Calculated properties

Within DFT-HSE06, a La–Ga defect pair (La_Al–Ga_Al) in alpha-aluminum oxide (R-3c, No. 167) (charge +1, spin 1/2, about C1 symmetry, nucleus: Al with 6 O at 1.85 to 1.98 Å, 1.87 Å from the atom with the most spin) is found to have a ²⁷Al C_Q of -2.10 MHz, an EFG asymmetry parameter η of 0.66, a spin-up minus spin-down electron count in the atom's Voronoi cell of -0.006 electrons, a N_s↑ − N_s↓ in the atom's PAW sphere of -0.002 electrons, a p contribution to the site's PAW-sphere spin magnetisation of -0.003 electrons and a d-orbital spin population in the atom's PAW sphere of -0.001 electrons.